First-principles data

DFT-PBEsol predicts that HfWTi3C5 (R3m, No. 160) (+3% strain along the [0001] axis, no transverse cell relaxation) has an average nearest-neighbor distance ⟨d_NN⟩ of 2.192 Å, a shortest C–X distance (X in the first shell) of 2.177 Å and a maximum first-shell bond length around carbon of 2.298 Å.
DFT (LDA) gives iron thiophosphate (C2/m, No. 12) ((001) biaxial strain, ε = +1.2%) (remark: not the ground state; doubtful: it relaxed to a cell whose proportions differ from the given one's by over 8%) a net magnetic moment μ of 0.00 μB/atom.
DFT-PBEsol predicts that LiCu3In2 (P6_3/mmc, No. 194) (remark: doubtful: it includes the strain energy of another functional's geometry) has a ΔE vs. P-3m1 order of -5.754 meV atom⁻¹.
PET-OMAD-S (machine-learned potential) predicts that ZrNbN2 (Pmm2) has a lowest zone-center optical phonon frequency (negative if imaginary) of 192.3 1/cm.